{"compound": "SnSi6C2Ge5", "space_group": "P1", "system": "Sb substituting for Ge (site 1 of 5), 1 in 10", "method": "r2SCAN-L", "density of states within about 0.4 eV of the Fermi energy [states/eV per atom]": 0.130}
{"compound": "Y3Pt2AuZn3", "space_group": "P31m", "method": "HSE06", "density of states within about 0.4 eV of the Fermi energy [states/eV per atom]": 0.556}
{"compound": "Y2PdGa7", "space_group": "P4mm", "method": "v2-sregTM", "density of states within about 0.4 eV of the Fermi energy [states/eV per atom]": 0.292}
{"compound": "Sn4Bi2P", "space_group": "R-3m", "system": "neutral Va_Sn defect (3-fold site), cell size N_atoms = 28", "method": "r2SCAN", "density of states within about 0.4 eV of the Fermi energy [states/eV per atom]": 0.458}
{"compound": "LaY4Ag", "space_group": "P4/mmm", "method": "HSE06", "density of states within about 0.4 eV of the Fermi energy [states/eV per atom]": 1.169}
{"compound": "CaCuBN", "space_group": "P4/nmm", "system": "Cd substituting for Ca, 1 in 8", "method": "HSE06", "density of states within about 0.4 eV of the Fermi energy [states/eV per atom]": 0.222}
{"compound": "ordered Sn0.4Ge0.6", "space_group": "Cm", "method": "r2SCAN", "density of states within about 0.4 eV of the Fermi energy [states/eV per atom]": 0.066}
{"compound": "MgPtCu4", "space_group": "F-43m", "method": "TM", "density of states within about 0.4 eV of the Fermi energy [states/eV per atom]": 0.360}
{"compound": "Ba5Ge2Bi", "space_group": "I4/mcm", "method": "optPBE-vdW", "density of states within about 0.4 eV of the Fermi energy [states/eV per atom]": 0.523}
{"compound": "Fe2CoPt", "space_group": "P-6m2", "system": "Al_Pt defect, doped with 11.1% aluminum", "method": "PBEsol", "density of states within about 0.4 eV of the Fermi energy [states/eV per atom]": 1.164, "near-EF spin polarization [%]": -46.73, "net spin magnetic moment per cell [μB]": 63.64, "maximum site-projected spin moment [μB]": 2.645}
{"compound": "Zr12In3Ga", "space_group": "P4/mmm", "method": "SOGGA11", "density of states within about 0.4 eV of the Fermi energy [states/eV per atom]": 0.948}
{"compound": "CaLa4Te5", "space_group": "I4/m", "method": "MS-PBEl", "density of states within about 0.4 eV of the Fermi energy [states/eV per atom]": 0.580}
{"compound": "LaYP2", "space_group": "R-3m", "method": "r2SCAN", "density of states within about 0.4 eV of the Fermi energy [states/eV per atom]": 0.083}
{"compound": "Ca2ScAg3", "space_group": "P4/mmm", "system": "Pd_Ag defect (13-fold site), doped with 16.7% palladium", "method": "HLE17", "remark": "doubtful: the k-mesh, or the interpolation on it, may be too coarse", "density of states within about 0.4 eV of the Fermi energy [states/eV per atom]": 0.798}
{"compound": "Pd2In3", "space_group": "P-3m1", "system": "Y_Pd defect, doped with 16.7% yttrium", "method": "r2SCAN+rVV10", "density of states within about 0.4 eV of the Fermi energy [states/eV per atom]": 0.374}
{"compound": "La8As3PS4", "space_group": "R-3m", "system": "neutral As-on-S antisite (site 2 of 2), 32-atom cell", "method": "HSE06", "density of states within about 0.4 eV of the Fermi energy [states/eV per atom]": 0.295}
{"compound": "MnGe2", "space_group": "I4/mcm", "method": "r2SCAN+rVV10", "density of states within about 0.4 eV of the Fermi energy [states/eV per atom]": 0.447, "near-EF spin polarization [%]": -15.68, "maximum site-projected spin moment [μB]": 2.505}
{"compound": "ZrCuGa", "space_group": "P-6m2", "system": "Sc_Zr defect (site 1 of 2), 1 out of 12", "method": "BEEF-vdW", "density of states within about 0.4 eV of the Fermi energy [states/eV per atom]": 0.633}
{"compound": "BaZn2Si2", "space_group": "I4/mmm", "system": "neutral O_i defect, cell size N_atoms = 25", "method": "PBEsol", "density of states within about 0.4 eV of the Fermi energy [states/eV per atom]": 0.240}
{"compound": "RhNiCu2Al4", "space_group": "Amm2", "method": "r2SCAN", "density of states within about 0.4 eV of the Fermi energy [states/eV per atom]": 0.304}
{"compound": "Sc6PtBi2", "space_group": "P31m", "system": "neutral Bi_i defect, cell size N_atoms = 27", "method": "MS-PBEl", "density of states within about 0.4 eV of the Fermi energy [states/eV per atom]": 0.909}
{"compound": "NaCl-type scandium monosulfide", "system": "Li_Sc defect, doped with 12.5% lithium", "method": "TM", "density of states within about 0.4 eV of the Fermi energy [states/eV per atom]": 0.455}
{"compound": "CmCd3O4", "space_group": "Pm-3m", "method": "HSEsol", "remark": "doubtful", "density of states within about 0.4 eV of the Fermi energy [states/eV per atom]": 0.089, "near-EF spin polarization [%]": -1.90}
{"compound": "Mn3FePt2Ni6", "space_group": "Pmm2", "method": "PBEsol", "density of states within about 0.4 eV of the Fermi energy [states/eV per atom]": 1.057, "near-EF spin polarization [%]": 14.10, "maximum site-projected spin moment [μB]": 3.305}